| Formula | Symmetry | System | Functional | Remark | Result |
|---|---|---|---|---|---|
| tetragonal ScTiPd6 | P4/mmm | - | HSEsol | doubtful | density of states within about 0.2 eV of the Fermi energy 0.192 states/eV per atom |
| hexagonal CaLa2Ag6 | P6/mmm | - | r²SCAN+SOC | - | density of states within about 0.2 eV of the Fermi energy 0.722 states/eV per atom |
| monoclinic Pt3Si | - | (100) in-plane biaxial strain of -2% | r²SCAN+D3(BJ)-ATM | - | density of states within about 0.2 eV of the Fermi energy 0.211 states/eV per atom; strain-induced change in total energy 11.80 meV atom⁻¹; mean in-plane stress σ_∥ (positive = tensile) -6.260 GPa |
| monoclinic Ga4PAsSb2 | Cm | under +2.25% shear between [001] and [010] | DFT-r2SCAN | doubtful: the k-mesh, or the interpolation on it, may be too coarse | density of states within about 0.2 eV of the Fermi energy 0.015 states/eV per atom |
| Y5Cu4Ga | P4/mmm | +1.2% uniaxial strain along [001] | DFT-PBEsol | - | density of states within about 0.2 eV of the Fermi energy 0.626 states/eV per atom; uniaxial stress (tension positive) 1.213 GPa |
| tetragonal Sc8Si | I4/mmm | using the Hf8Si cell parameters | DFT-HSE06 | - | density of states within about 0.2 eV of the Fermi energy 1.225 states/eV per atom |
| rhombohedral AlAgF6 | R-3 | using the RhAgF6 cell parameters | DFT-r2SCAN | doubtful: a missing or small moment may come from starting with too little spin, or none | density of states within about 0.2 eV of the Fermi energy 1.232 states/eV per atom |
| tetragonal LaPd6Pb | P4/mmm | - | DFT-PBEsol | - | density of states within about 0.2 eV of the Fermi energy 0.255 states/eV per atom; G_VRH 51.66 GPa; E_Hill 138.3 GPa; C11 197.1 GPa; C12 109.8 GPa; C13 118.0 GPa |
| orthorhombic FePdNi3 | Cmcm | - | DFT-PBEsol | - | density of states within about 0.2 eV of the Fermi energy 0.933 states/eV per atom; spin polarization near E_F -65.43 %; maximum local spin moment 2.893 μB |
| tetragonal TiAl8 | I4/mmm | - | optB86b-vdW | - | density of states within about 0.2 eV of the Fermi energy 0.565 states/eV per atom |
| WPtNi2Al4 | R3m | +2.25% uniaxial strain along [11-20] | TASK | - | density of states within about 0.2 eV of the Fermi energy 0.491 states/eV per atom |
| hcp Hf | P63/mmc | - | WC | - | density of states within about 0.2 eV of the Fermi energy 0.821 states/eV per atom; ⟨v_F⟩ 3.903 10⁵ m/s |